formula; space group; system; method; remark; result
gaseous COCl2⁻; -; doublet, anion of: carbonyl chloride; ωB97X-D3(BJ); -; "C-O distance 1.156 Å; C-Cl distance (center to ligand) 2.161 Å; Cl-C-Cl angle 112 degrees; Cl-C-O angle 118 degrees"
single Ag atom on freestanding pristine monolayer InSe; -; -; rev-vdW-DF2 on r²SCAN+rVV10 geometries; not checked against measurements; barrier to pass through the sheet from where it lands 0.83 eV
rs-AlN doped with 6.25 cat.% Zn and compensated by V_N on 2.08% of the N sites; -; zero stress, one Al45Zn3N47 special quasirandom structure (SQS); DFT-PBEsol; the same calculation in r2SCAN+rVV10 missed its lab check; energy relative to the wurtzite phase 201.1 meV per formula unit
the gas-phase reaction SnCl4(NMe3) → SnCl4 + NMe3; -; -; ωB97M-V//PBE0-D3(BJ) in PySCF; not checked against measurements; bond dissociation enthalpy at 298 K 76.4 kJ/mol
titanium trialuminide (TiAl3); I4/mmm; neutral aluminum-site vacancy, rich conditions defined by equilibrium with the elemental solids or by vacancy formation energies falling to zero, other intermetallic or compound phases disregarded; optB86b-vdW on r²SCAN geometries; not checked against measurements; "formation energy (Ti-rich) 1.90 eV; formation energy (Al-rich) 2.44 eV"
RuCpEt(CO)2 adsorbed on W(110), with half a layer of O in threefold hollows (2×1); -; non-dissociative adsorption, θ = 0.88 nm⁻²; vdW-DF2; -; shortest bond from adsorbate O to surface W 2.25 Å
gas-phase abstraction Ni(tmeda)Cl2 + CH3 → Ni(CH3N(CH2)CH2CH2N(CH3)CH3)Cl2 + CH4; -; tmeda: tetramethylethylenediamine; PBE0-D3(BJ)//ωB97X-D3(BJ); "the same calculation in ωB97M-V missed its lab check on activation energies; spin-contaminated"; activation enthalpy at 298 K (from separated reactants, doublet path) 88.3 kJ/mol
pair of neutral Au and Hg atoms in vacuum; -; lowest-energy state found, classical scattering from the repulsive branch, as a function of c.m. collision energy; scalar-relativistic Hartree-Fock; not checked against measurements; "momentum-transfer cross section (at 100 eV) 6.22 Å²; momentum-transfer cross section (at 300 eV) 4.09 Å²; momentum-transfer cross section (at 1000 eV) 2.39 Å²; momentum-transfer cross section (at 3000 eV) 1.38 Å²"
180° domain wall on the (31-40) plane in wurtzite CuI; -; IDB*, kink density 1 per 3.5 cells, wall displacement via kink migration; HSE06 on r²SCAN+rVV10 geometries; "not checked against measurements; a lower form on the path isn't counted"; "wall energy 82.8 mJ/m²; barrier for the whole wall to move one step 19.3 mJ/m²"
vapor-phase abstraction reaction of SnCl4 with hydrogen atoms producing SnCl3 and HCl; -; -; transition-state theory with Eckart tunneling on ωB97M-V//ωB97X-D3(BJ); -; "log10 of the reaction probability per collision (100 °C, high-pressure limit) -5.9; log10 of the reaction probability per collision (200 °C, high-pressure limit) -5.0; log10 of the reaction probability per collision (300 °C, high-pressure limit) -4.4; log10 of the reaction probability per collision (400 °C, high-pressure limit) -4.0"
the gas-phase dissociative ionization e⁻ + ZrOF → ZrO⁺ + F + 2 e⁻; -; -; CCSD(T)//ωB97X-D3(BJ); not checked against measurements; thermochemical threshold energy at 0 K 13.14 eV
gas-phase dissociative attachment (e + MoF2(NH2) → NH2⁻ + MoF2); -; -; B2GP-PLYP-D3(BJ)//ωB97X-D3(BJ); not checked against measurements; thermochemical threshold energy at 0 K 3.13 eV
an O vacancy in amorphous In-Ga oxide (In:Ga = 2:1); -; mean over samples, Fermi level at the conduction band minimum, against ½O2; DFT-HSE06; "a learned potential made the glass; not checked against measurements"; lowest formation energy plus long-range migration barrier (charge +2) 2.65 eV
N on O's site in amorphous In-Zn oxide (In:Zn = 1:1); -; at an O site originally bonded to Zn at 1.92 Å, Zn at 1.96 Å, Zn at 2.04 Å, In at 2.21 Å, Fermi level at the conduction band minimum, against ½N2 and ½O2; HISS; "a learned potential made the glass; not checked against measurements, and a related check on crystals missed; one site in one model; includes a lasting rearrangement of the glass"; formation energy (charge +1) 5.03 eV
amorphous Al2O3 with 7.2 OH per nm²; -; "reaction O-H* + MoO2Cl2 → O-MoO2Cl* + HCl at a full inhibitor layer of hexamethyldisilazane (bound by SiMe3(NHSiMe3) + H* → SiC3H9* + SiC3H11N; 2.7 per nm²), less one molecule per cell,, 1.11 nm² cell, gas at 10 Pa"; transition-state theory on r²SCAN+rVV10; "not checked against measurements; one patch of a glass that a learned potential made; the slab has a lower form; with estimated vibrations"; "log10 of the rate constant of desorption of the gaseous product in s⁻¹ (400 °C) 12.8; log10 of the reaction probability per collision (400 °C) -4.2"
pristine monoclinic HfO2(-111); -; "Hf atom (in Cl2Hf; bonded to 2 Cl, and to 3 O of the surface) of the adsorbed product of the step HfCl3* → HfCl2* + Cl* (earlier: HfCl4 dissociates at its bond to Cl), θ = 0.76 nm⁻²"; r²SCAN ΔSCF on r²SCAN+rVV10 geometries; "its lab check passed, but had no case like this; its calibration, in a metal, may not carry over; the product may have lower forms; less sure for a transition metal in a compound"; core-level Hf 4f7/2 binding energy (from the vacuum level of the adsorbate-free surface, calibrated to one measured line) 21.69 eV